Formula	Space group	Case	Theory	Remark	Result
intermetallic CaIn2SnBi2	Pmc21	(010) surface plane, 10.7-Å-thick slab	HSE06 hybrid DFT	-	electronic density of states near the Fermi level (within about 0.2 eV) 0.272 states/eV per atom
Ta2AuAl	P4mm	(110) surface, 4.0 Å film	HSE06 hybrid DFT	doubtful: it includes the strain energy of another functional's geometry	specific surface energy 2.00 J m⁻²